crystal & theory & remark & formation energy referenced to gas-phase CH$_{4}$ and H$_{2}$ [eV] \\
\hline
CH$_{2}$CC/Al$_{3}$Ti(110) (Al-terminated) & optB88-vdW//rev-vdW-DF2 & the same calculation in rev-vdW-DF2 missed its lab check & 3.87 \\
CH2CHCH adsorbed on Al-terminated RuAl(100) & optB88-vdW//rev-vdW-DF2 & the same calculation in rev-vdW-DF2 missed its lab check & 2.81 \\